Calculated properties

We ran MS0 on a neutral F interstitial in Ca6FeN5 [P6_3/mcm] (cell size N_atoms = 24) (remark: doubtful: the average over energy may be far from the value at the Fermi level itself, and can even change the other way) and found that its N(E) within ~0.4 eV of EF is 0.077 states/eV per atom and its spin polarisation near the Fermi level is 76.22 %. We ran DFT (PBEsol) on Pb on the Ag site (site 6 of 7) in Pd5Ag7Sn3Sb [Pm] (1 out of 14) and found that its N(E) within ~0.4 eV of EF is 0.369 states/eV per atom. When Sc6S5 [C2/m] is calculated with MS-PBEl, the N(E) within ~0.4 eV of EF is 0.489 states/eV per atom. When a neutral O interstitial in Mg2Pt6B [P4/mmm] (cell size N_atoms = 36) is calculated with DFT (PBEsol), the N(E) within ~0.4 eV of EF is 0.575 states/eV per atom. We ran HSE06 hybrid DFT on Sb on the Si site (site 5 of 5) in ordered RuGe0.125Si0.875 [P4/mmm] (dopant: Sb, 7.14%) and found that its N(E) within ~0.4 eV of EF is 0.120 states/eV per atom. When neutral Ga on the La site in La2Rh4GaSn3 [P-4m2] (cell size N_atoms = 30) is calculated with r²SCAN+SOC, the N(E) within ~0.4 eV of EF is 0.542 states/eV per atom. When Hf3ZrO [Pm-3m] is calculated with DFT (PBEsol), the N(E) within ~0.4 eV of EF is 0.750 states/eV per atom. We ran DFT (PBEsol) on CaLa5Au6 [Immm] and found that its N(E) within ~0.4 eV of EF is 0.847 states/eV per atom, its G_Hill is 21.04 GPa, its isotropic Young's modulus in the Voigt–Reuss–Hill (VRH) scheme is 57.34 GPa, its Poisson's ratio (Hill) is 0.363, its polycrystalline longitudinal sound velocity is 3.055 km/s and its speed of sound (shear waves, polycrystal) is 1.418 km/s. We ran HSE06 hybrid DFT on Ge on the Sb site in EuCuSb [P6_3/mmc] (1 out of 8) (remark: doubtful) and found that its N(E) within ~0.4 eV of EF is 0.206 states/eV per atom. We ran SOGGA on P on the Se site (site 3 of 3) in Zr2TiSe3Te3 [P3m1] (1 out of 12) and found that its N(E) within ~0.4 eV of EF is 0.320 states/eV per atom. When Fe on the Rh site in NbRhCu4 [F-43m] (1 out of 4) is calculated with r2SCAN meta-GGA, the N(E) within ~0.4 eV of EF is 0.481 states/eV per atom, the spin polarisation near the Fermi level is -14.39 %, the total spin magnetic moment of the cell is 0.957 Bohr magnetons and the maximum spin magnetic moment on a single atom is 2.758 Bohr magnetons. When N on the C site (site 2 of 3) in TiTa2V3C3 [P3m1] (dopant: N, 16.7%) is calculated with TASK, the N(E) within ~0.4 eV of EF is 0.435 states/eV per atom.